First-principles data

r2SCAN with HSE06 band edges gives $\mathrm{Zr_{Sr}}$ in Sr$_6$ZrO$_8$ (strontium zirconium oxide) (space group Fm$\bar{3}$m) (remark: further charges may be stable) an unpaired electron number in the q = +2 state of 0.00 and an unpaired electron number in the q = +1 state of 1.

r2SCAN+rVV10 with HSE06 band edges predicts that Mg on In's site in ZnIn2TeSe3 (space group P1) (site 1a at 0.49 0.52 0.0) (remark: further charges may be stable) has an unpaired electron number in the q = 0 state of 1 and an unpaired electron number in the q = -1 state of 0.00.

r2SCAN+rVV10 with HSE06 band edges predicts that $\mathrm{Se_{i}}$ in Cu$_2$MoSe$_4$ (copper molybdenum selenide) (space group P$\bar{4}$2m) has an unpaired electron number in the q = +1 state of 1 and an unpaired electron number in the q = 0 state of 0.00.

r2SCAN with HSE06 band edges predicts that K on Ba's site in LiBa2ReN4 (space group P21/m) (site 2e at 0.69 0.25 0.42) (remark: further charges may be stable) has an unpaired electron number in the q = 0 state of 1 and an unpaired electron number in the q = -1 state of 0.00.

r2SCAN with HSE06 band edges gives $\mathrm{F_{i}}$ in SrTaF$_7$ (strontium tantalum fluoride) (space group P2$_1$/m) (remark: further charges may be stable) an unpaired electron number in the q = 0 state of 1 and an unpaired electron number in the q = -1 state of 0.00.

r2SCAN with HSE06 band edges gives Cu on Ga's site in wurtzite GaN (space group P63mc) an unpaired electron number in the q = +1 state of 3, an unpaired electron number in the q = 0 state of 2, an unpaired electron number in the q = -1 state of 1 and an unpaired electron number in the q = -2 state of 0.00.

r2SCAN+rVV10 with HSE06 band edges predicts that $\mathrm{N_{Se}}$ in Cs$_2$Ac$_2$ZrSe$_6$ (cesium actinium zirconium selenide) (space group C2/m) (site 4i at 0.23 0 0.31) has an unpaired electron number in the q = +2 state of 1, an unpaired electron number in the q = +1 state of 0.00, an unpaired electron number in the q = 0 state of 1 and an unpaired electron number in the q = -1 state of 0.00.

r2SCAN with HSE06 band edges predicts that $\mathrm{Al_{Ge}}$ in ordered Ge$_{0.75}$Si$_{0.25}$O$_2$ (space group P3$_2$21) (site 3a at 0.27 0 2/3) (remark: further charges may be stable) has an unpaired electron number in the q = 0 state of 1 and an unpaired electron number in the q = -1 state of 0.00.